K2Ce2HfS6 (C2/m) was studied in r2SCAN+rVV10, where its effective mass of electrons equals 1.30 m_e.

HSO3F (P212121) was studied in r2SCAN+rVV10, where its formation energy equals -1.43 eV per atom.

orthorhombic AgNb2F11 (Ibam) was studied in r²SCAN, where its theoretical bandgap energy equals 2.75 eV.

hexagonal HfRe2 (P63/mmc) was studied in r²SCAN, where its volume per atom equals 17.1 A^3/atom.

tetragonal GdNi4P2 (P42/mnm) was studied in r²SCAN, where its DOS at the Fermi level equals 0.73 per eV per atom.

Within r2SCAN+rVV10, monoclinic Y4CuAt5 (C2/m) is found to have a theoretical bandgap energy of 0.00 eV.

Within r2SCAN+rVV10, trigonal CsKNpCl6 (P-31c) is found to have a nearest-neighbour bond length d(Np–Cl) of 2.61 angstrom, a nearest-neighbour bond length d(K–Cl) of 3.16 angstrom and a nearest-neighbour bond length d(Cs–Cl) of 3.49 angstrom.

monoclinic Ca3Pd4In7 (C2/m) was studied in r²SCAN, where its bare plasma frequency ωpl equals 3.95 eV, its Fermi velocity vF (rms) equals 6.02 ×10⁵ m/s, its figure of merit ρ0λ equals 20.4 ×10⁻¹⁶ Ω m², its minimum unscreened plasma frequency equals 3.26 eV, its ħω_p (max) equals 4.93 eV and its resistivity scaling figure of merit ρλ for the best axis equals 13.4 ×10⁻¹⁶ Ω m².

trigonal Ge3Si2O(PO4)6 (P-31c) was studied in HSE06, where its theoretical minimum direct band gap equals 6.62 eV and its theoretical band gap in the presence of spin-orbit coupling equals 6.62 eV.

Within r2SCAN+rVV10, orthorhombic Tl2CuGeCl5 (Cmc21) is found to have a centre of gravity of the occupied Ge 4s states with respect to the top of the valence band of -7.05 eV, a n(Ge 4p) per atom summed over filled states of 1.5, a n(Cl 3p) per atom summed over filled states of 5.4 and a centre of gravity of the occupied Cl 3p states with respect to the top of the valence band of -4.02 eV.

Within r²SCAN, Mg6PdPt2 (P-3m1) is found to have a principal component of the electric field gradient at the palladium site of 1.74 ×10²¹ V/m², an EFG asymmetry (Pd) of 0.00, a Pd quadrupolar coupling constant CQ (absolute value) of 27.8 MHz and a highest Pd NQR frequency of 8.35 MHz.

Within r²SCAN, orthorhombic CsOH·2H2O (Pca21) is found to have a modulus of rigidity of 7.8 GPa, an elastic modulus of 21.0 GPa, a ν of 0.34, a density of 3.07 g/cm3, a bulk modulus under hydrostatic loading of 21.6 GPa and an AU of 0.38.